Computed values

| Crystal | Symmetry | Functional | Bulk modulus [GPa] |
|---|---|---|---|
| Ti₄GeC₂Se | #187 | DFT (r2SCAN) | 166 |
| L12 Pt3Pb | Pm-3m | DFT (r2SCAN) | 192 |
| KAg₃Se₂ | #12 | DFT (r2SCAN) | 33 |
| ZnGe(PO₄)₂ | #12 | DFT (r2SCAN) | 88 |
| Zr₆MoBi₂ | #189 | DFT (r2SCAN) | 106 |
| Zr₃SiO | #63 | DFT (r2SCAN) | 162 |
| V2TeSe3 | Pm | r2SCAN+rVV10 | 40 |
| PbZnBP₂O₉ | #2 | DFT (r2SCAN) | 58 |